Calculations on the (11-20) surface of LuSi2 (space group P6/mmm) (6.1 Å film) with PET-OMat-S (machine-learned potential) yield a surface energy γ of 0.69 J/m².

With DFT-HSE06, we obtain for the (010) In$_{3}$PAsSb surface (space group Imm2, orthorhombic) (10.9 Å film) a calculated smallest direct gap of 1.191 eV.

Calculations on Y$_{4}$HfZr$_{3}$O$_{14}$ (space group R-3m, rhombohedral) with SevenNet-l3i5 (machine-learned potential) yield a formation enthalpy of -3.45 eV per atom.

Calculations on the (100) Pd$_{4}$ZnAl surface (space group Pmn2$_{1}$, orthorhombic) (8.1 Å film) with DFT-PBEsol yield a surface energy γ of 1.75 J/m².

Calculations on Zn substituting for Al in TiWAlC (space group P-3m1) (25% Zn) with DFT (LDA) yield an a-axis lattice constant of 2.984 angstrom, a c of 13.39 angstrom, a mean distance between the dopant and its 12 nearest neighbours of 2.871 angstrom and a relative change in volume per atom of -0.361 %.

Calculations on rocksalt ScSe with DFT-PBE yield a formation enthalpy of -1.60 eV per atom.

Calculations on vacancy-ordered double perovskite Cs$_{2}$SnCl$_{6}$ (space group Fm-3m, cubic) with DFT-PBEsol yield an a-axis lattice constant of 10.34 angstrom, a mass per unit volume of 3.585 g/cm3, an average nearest-neighbor distance ⟨d$_{NN}$⟩ of 2.719 angstrom and a shortest interatomic distance of 2.451 angstrom. When Cs2SnCl6 (Fm-3m) is measured, a = 10.381 Å (cubic).

Calculations on N substituting for S (next to 1 Hf and 2 Sn) in HfTiSn2S8 (space group C2/m) (12.5% N) with DFT-PBEsol yield an a-axis lattice constant of 12.56 angstrom, a cell parameter along the b axis of 7.035 angstrom, a c of 6.840 angstrom, a mean distance between the dopant and its 3 nearest neighbours of 2.075 angstrom and a relative change in volume per atom of -6.021 %.

With optB88-vdW, we obtain for a sheet of 2H-NbS$_{2}$ (1 layer) a N(E) within ~0.2 eV of E$_{F}$ of 0.919 states/eV per atom.

With DFT-r2SCAN, we obtain for Pb$_{4}$Hf$_{2}$TiSnO$_{12}$ (space group I4mm, tetragonal) a mean atomic volume of 13.7 Å3/atom.

With DFT (LDA), we obtain for the (001) Ti$_{2}$Ag surface (space group I4/mmm, tetragonal) (17.8 Å film) a N(E) within ~0.2 eV of E$_{F}$ of 1.289 states/eV per atom.

With DFT-PBEsol, we obtain for the (11-20) surface of TiAl (space group P-6m2) (7.1 Å film) a surface energy γ of 1.70 J/m².